compound	system	method	remark	lowest-formation-energy charge state at the VBM of monoclinic HfO2 [e]	stable charge state at E_F = E_CBM of monoclinic HfO2 [e]
Si on Hf's site near the interface of monoclinic HfO2(001) on amorphous SiO2	d = 5.8 Å from interface 1 into the monoclinic HfO2 layer, site with 7 O nearest neighbours	HISS	one site in one model; shallow levels aren't counted; includes a wider rearrangement of the stack	2	-2